{"compound": "EuPtIn4", "space_group": "No. 63", "method": "r2SCAN meta-GGA", "nearest-neighbour Pt–In distance [Å]": 2.68, "nearest-neighbour In–In distance [Å]": 3.00, "nearest-neighbour Eu–In distance [Å]": 3.25}
{"compound": "Na2Ca2WO6", "space_group": "No. 12", "method": "r2SCAN meta-GGA", "splitting of the top two valence bands [eV]": 0.20}